First-principles data

Q: What does optB88-vdW give for Mo2NbSe2Te4 (P3m1) (-3% biaxial strain in the (0001) plane)?
A: The average DOS within approximately ±0.2 eV of the Fermi level is 0.442 states/eV per atom.

Task: estimate the r2SCAN+D3(BJ) result for AgPdSr2 (R3m).
Answer: average DOS within approximately ±0.2 eV of the Fermi level 0.609 states/eV per atom and Fermi velocity averaged over the Fermi surface 5.064 10⁵ m/s

Task: estimate the WC result for TlAgSe2 (R-3m) (+2.4% biaxial strain in the (11-20) plane).
Answer: average DOS within approximately ±0.2 eV of the Fermi level 0.644 states/eV per atom, Fermi velocity averaged over the Fermi surface 5.334 10⁵ m/s and mean in-plane normal stress in the tension-positive convention 1.843 GPa

Task: estimate the rev-vdW-DF2 result for In4Ni (Pm-3m).
Answer: average DOS within approximately ±0.2 eV of the Fermi level 0.584 states/eV per atom

Q: What does HSE06 hybrid DFT give for Ru3TiC (Pm-3m)?
A: The average DOS within approximately ±0.2 eV of the Fermi level is 0.180 states/eV per atom, the VRH shear modulus G is 200.3 GPa, the Hill-averaged Young's modulus is 494.0 GPa, the C11 is 649.3 GPa, the C12 is 138.2 GPa and the C44 is 170.1 GPa.

Task: estimate the N12 result for Ga4Pt3Sr (P4/mmm).
Answer: average DOS within approximately ±0.2 eV of the Fermi level 0.443 states/eV per atom

Q: What does HSE06 hybrid DFT give for Ti2Hf2O (P4/mmm) (+2% uniaxial strain along [110], other dimensions held)?
A: The average DOS within approximately ±0.2 eV of the Fermi level is 0.498 states/eV per atom, the strain energy per atom is 5.376 meV atom⁻¹ and the stress along the uniaxial loading direction (positive for tension) is 5.428 GPa.

Task: estimate the HISS+SOC result for GaCuSrN (P4/nmm) (remark: doubtful).
Answer: average DOS within approximately ±0.2 eV of the Fermi level 0.207 states/eV per atom

Q: What does LAK give for Hf3GeSn2 (P3m1)?
A: The average DOS within approximately ±0.2 eV of the Fermi level is 0.554 states/eV per atom.

Task: estimate the PBEsol+D3(BJ) result for CaMgZn2Al2 (P-3m1) (on the lattice of BaMgZn2Al2).
Answer: average DOS within approximately ±0.2 eV of the Fermi level 0.407 states/eV per atom

Q: What does HSE12 give for hcp Ni (+1.5% shear strain between [1-100] and [11-20])?
A: The average DOS within approximately ±0.2 eV of the Fermi level is 0.275 states/eV per atom, the spin polarisation near the Fermi level is -19.18 %, the largest local magnetic moment (spin contribution) is 1.004 μB, the strain energy per atom is 0.475 meV atom⁻¹ and the shear component of the stress tensor is 0.627 GPa.
As measured, unstrained Ni (fcc, Fm-3m) has an ordered moment of 0.6 μB (for Ni, 0 K, neutron diffraction).

Q: What does r2SCAN+rVV10 give for In4PdNi (P4/mmm)?
A: The average DOS within approximately ±0.2 eV of the Fermi level is 0.427 states/eV per atom.

Task: estimate the optB86b-vdW result for HfMnRu2 (P4/mmm).
Answer: average DOS within approximately ±0.2 eV of the Fermi level 0.537 states/eV per atom, Fermi velocity averaged over the Fermi surface 4.329 10⁵ m/s, spin polarisation near the Fermi level 53.69 % and largest local magnetic moment (spin contribution) 3.224 μB

Q: What does DFT-LDA give for CrB-type VB (Cmcm) (+2.4% biaxial strain in the (100) plane, other dimensions held)?
A: The average DOS within approximately ±0.2 eV of the Fermi level is 0.341 states/eV per atom and the Fermi velocity averaged over the Fermi surface is 3.791 10⁵ m/s.

Task: estimate the r2SCAN+rVV10 result for MnCdP (P4/nmm).
Answer: average DOS within approximately ±0.2 eV of the Fermi level 0.316 states/eV per atom, spin polarisation near the Fermi level 2.74 % and largest local magnetic moment (spin contribution) 3.714 μB

Task: estimate the r2SCAN meta-GGA result for Ta2Cr2C3 (C2/m) (+2% biaxial strain in the (010) plane).
Answer: average DOS within approximately ±0.2 eV of the Fermi level 0.460 states/eV per atom, strain energy per atom 15.01 meV atom⁻¹ and mean in-plane normal stress in the tension-positive convention 10.77 GPa

Q: What does HSE06 hybrid DFT give for AlW2C (P63/mmc) (-2.25% biaxial strain in the (10-10) plane)?
A: The average DOS within approximately ±0.2 eV of the Fermi level is 0.389 states/eV per atom, the strain energy per atom is 19.16 meV atom⁻¹ and the mean in-plane normal stress in the tension-positive convention is -10.99 GPa.

Task: estimate the AM05 result for CoMn2CrTa2 (C2/m).
Answer: average DOS within approximately ±0.2 eV of the Fermi level 1.329 states/eV per atom

Task: estimate the HSE06 hybrid DFT result for W2CuPd3 (Pmm2).
Answer: average DOS within approximately ±0.2 eV of the Fermi level 0.386 states/eV per atom

Q: What does optB86b-vdW give for Cu2GeTe3 (Imm2) (-2.25% uniaxial strain along [001], other dimensions held)?
A: The average DOS within approximately ±0.2 eV of the Fermi level is 0.174 states/eV per atom.

Task: estimate the DFT (PBEsol) result for AlNi2Y (P4/mmm) (on the lattice of ScNi2Al).
Answer: average DOS within approximately ±0.2 eV of the Fermi level 0.564 states/eV per atom, Fermi velocity averaged over the Fermi surface 4.965 10⁵ m/s, ħω_p (directional average) 5.960 eV, in-plane Drude plasma frequency 5.799 eV, free-carrier plasma energy in the c direction 6.268 eV and directionally averaged resistivity–mean free path product 8.270 10⁻¹⁶ Ω m²

Q: What does DFT (PBEsol) give for Rh2FeZr3 (P4/mmm)?
A: The average DOS within approximately ±0.2 eV of the Fermi level is 0.883 states/eV per atom, the spin polarisation near the Fermi level is 10.51 %, the VRH shear modulus G is 34.58 GPa, the Hill-averaged Young's modulus is 97.13 GPa, the C11 is 197.7 GPa and the C12 is 136.3 GPa.

Q: What does rSCAN give for MoP (P-6m2) (-1.5% biaxial strain in the (11-20) plane)?
A: The average DOS within approximately ±0.2 eV of the Fermi level is 0.388 states/eV per atom and the Fermi velocity averaged over the Fermi surface is 6.240 10⁵ m/s.

Q: What does r2SCAN+rVV10 give for Ti2ZrSSe5 (P3m1)?
A: The average DOS within approximately ±0.2 eV of the Fermi level is 0.154 states/eV per atom.